r2SCAN+rVV10 gives hydroxylated α-Al2O3(1-102), with 4.1 terminal OH and 4.1 bridging OH per nm², after adsorbing 6.6 HF per nm² (periodic surface cell, 1.22 nm² in area) (remark: a rebuilt layer, which a real surface needn't reach; from a provisional projection; the starting surface has a lower form) a mean F-Al ICOHP (added F bonded to 1 Al) of -6.61 eV and a mean F-Al bond order ICOBI (added F bonded to 1 Al) of 0.47.